Simulation summary

According to LDA (VWN), CsRbSnI6 (F-43m) (remark: doubtful: it includes the strain energy of another functional's geometry) has an excess enthalpy over a mechanical mixture of Fm$\bar{3}$m Cs$_2$SnI$_6$ and Fm$\bar{3}$m Rb$_2$SnI$_6$ of 0.290 meV atom⁻¹.